{"compound": "As6Ca3Mn6Ni", "space_group": "P1", "method": "r2SCAN+rVV10", "density [g/cm³]": 5.00, "energy above competing phases [meV/atom]": 57, "cohesive energy [eV/atom]": 3.97}
{"compound": "CNbTi", "space_group": "P3m1", "method": "DFT (r2SCAN)", "formation energy [eV per atom]": -0.63}
{"compound": "MnUOTe", "space_group": "P4/nmm", "method": "r2SCAN+rVV10", "largest atomic moment [μB]": 3.66, "magnetisation [T]": 0.16, "size of the spin polarisation at Fermi level [%]": 100, "lead of parallel spins over the best other order [meV per magnetic atom]": -222}
{"compound": "vanadium(II) oxide", "space_group": "Amm2", "method": "r2SCAN+U+rVV10", "largest atomic moment [μB]": 2.12, "magnetisation [T]": 0.00, "lead of parallel spins over the best other order [meV per magnetic atom]": -471}